Calculated properties

FeNiB2 (010) (space group No. 38), slab thickness = 4.4 Å
functional: DFT-PBE
mean nearest-neighbour distance: 1.932 Å
slab thickness d between the centres of the outermost atoms: 2.926 Å
shortest interatomic contact: 1.742 Å

PbO (space group No. 129), 2D sheet, 4 layers thick
functional: rVV10
mean nearest-neighbour distance: 2.362 Å
z_max − z_min of the atomic positions: 17.51 Å
average spacing between neighboring layers: 5.035 Å